First-principles data

- open-framework Si (Si24), [010]–[100] shear strain: +1.12%: Stillinger-Weber (force field) energy relative to the unstrained structure 0.325 meV atom⁻¹, τ 0.418 GPa
- BGaIn₂NP₃ (space group #1), +1% biaxial strain parallel to (010): HSE06 atomic volume 17.7 Å3/atom